Simulation summary

* AsCl₆CsPb in P312: r2SCAN+rVV10 shifted to the HSE06 gap ordinary refractive index at 589 nm 1.97, refractive index along the c axis at 589 nm 1.94
* Sc2NpPuO8 in Cmmm: r2SCAN shifted to the HSE06 gap refractive index n along [100] at λ = 589 nm 2.32, n_b(589 nm) 2.09, refractive index along the c axis at 589 nm 2.53
* BeMnO₅Pa in C2/c: r2SCAN+U shifted to the HSE06 gap index of refraction at 589 nm along a principal axis tilted 9° from a 2.13, n_b(589 nm) 2.21, 589 nm index of refraction with vibration direction nearly normal to (001) 2.28
* Ca₂KRbSb₂ in P4mm: r2SCAN+rVV10 shifted to the HSE06 gap ordinary refractive index at 589 nm 2.80, refractive index along the c axis at 589 nm 2.81
* BiK₃O₉Pu₂ in Cm: r2SCAN shifted to the HSE06 gap index of refraction at 589 nm along a principal axis tilted 34° from a 2.33, n (λ = 589 nm, E at 35° to c) 2.77, n_b(589 nm) 2.78
* AlHSe₂ in Pm: r2SCAN+rVV10 shifted to the HSE06 gap n_b(589 nm) 2.25, index of refraction at 589 nm along a principal axis tilted 41° from a 2.33, n (λ = 589 nm, E at 41° to c) 2.33
* As₂Cs₂InK in Ibam: r2SCAN+rVV10 shifted to the HSE06 gap refractive index n along [100] at λ = 589 nm 3.03, n_b(589 nm) 3.08, refractive index along the c axis at 589 nm 3.31
* Cr₃O₈Sr₂ in P1̄: r2SCAN+U shifted to the HSE06 gap n (λ = 589 nm, E at 15° to c) 2.13, index of refraction at 589 nm along a principal axis tilted 37° from a 2.54, refractive index n at 43° from [010] (λ = 589 nm) 3.19
* Br₃HY in P2/c: r2SCAN+rVV10 shifted to the HSE06 gap n_b(589 nm) 1.78, 589 nm index of refraction with vibration direction nearly normal to (001) 1.82, index of refraction at 589 nm along a principal axis tilted 4° from a 1.83
* Ca₂Cl₈MnTl in P2/m: r2SCAN+U+rVV10 shifted to the HSE06 gap n (λ = 589 nm, E at 30° to c) 1.65, index of refraction at 589 nm along a principal axis tilted 30° from a 1.89, n_b(589 nm) 2.15
* BiFeSbO6 in P-3: r2SCAN+U shifted to the HSE06 gap ordinary refractive index at 589 nm 1.72, refractive index along the c axis at 589 nm 1.62
* RbSe₃Si in P1̄: r2SCAN+rVV10 shifted to the HSE06 gap n (λ = 589 nm, E at 6° to c) 2.26, refractive index n at 25° from [010] (λ = 589 nm) 2.40, index of refraction at 589 nm along a principal axis tilted 46° from a 3.19